DFT results

PbFCl-type strontium fluoroiodide | r²SCAN+rVV10 | magnetization M: 0.00 μB/atom
Fe2CaSrO6 in R32 | r²SCAN+U | magnetization M: 0.80 μB/atom
KSeF5 in I4mm | PBE0 | magnetization M: 0.00 μB/atom
SnBaAg2S4 in I222 | r²SCAN+rVV10 | magnetization M: 0.00 μB/atom
BiLiSe2 in P-3m1 | r²SCANh | magnetization M: 0.00 μB/atom
Pb2Rh2Ba in I4/mmm | r²SCAN | magnetization M: 0.00 μB/atom
yttrium oxytungstate in P-42_1m | PBE | magnetization M: 0.00 μB/atom
Al2CoCe in Cmcm | r²SCAN | magnetization M: 0.00 μB/atom
KRbS in Pnma | HSEsol | magnetization M: 0.00 μB/atom
Fe3Mn2CoO8 in Cm | r²SCAN | magnetization M: 0.50 μB/atom
Zr8Mo4O49P8 in P1 | r²SCAN+U | magnetization M: 0.00 μB/atom
PtAcP in P6_3/mmc | HSE06 | magnetization M: 0.00 μB/atom